Calculated properties

| Compound | Symmetry | Case | Functional | Remark | Atomic volume [Å3/atom] |
|---|---|---|---|---|---|
| CaAuGa6 | P4/mmm | 5 GPa | PET-OMat-S (machine-learned potential) | doubtful: it relaxed to a cell whose proportions differ from the given one's by over 8% | 19.0 |
| Ba6SnO8 | Fm-3m | -1.5% biaxial strain in the (001) plane | HSE06 | - | 20.3 |